Task: estimate the DFT-r2SCAN result for an O atom (bonded to 2 In and 2 Zn; to 3 In and 2 Zn without the defect; 2.65 Å from the defect) at an O vacancy (charge 0; the missing O was bonded to 3 In; nearest metals In at 2.0 Å, Zn at 2.2 Å, In at 2.4 Å, In at 2.5 Å and In at 2.9 Å) in amorphous indium gallium zinc oxide with an atomic ratio of In:Ga:Zn = 5:1:3 (remark: such values missed their lab check; a learned potential made the glass; the structure isn't a minimum in HSE06; it may ionize in a larger cell; the sign means little, as η is near 1).
Answer: C_Q (e²qQ/h) of ¹⁷O -1.36 MHz and electric field gradient asymmetry parameter 0.99